DFT results

La2Te in I4/mmm, anion: Te by r2SCAN+rVV10 -> reaction energy for hydrolysis to H$_2$Te 0.14 eV per H₂O
barium tritelluride (BaTe$_3$) in P$\bar{4}$2$_1$m, anion: Te by r2SCAN+rVV10 -> reaction energy for hydrolysis to H$_2$Te 0.45 eV per H₂O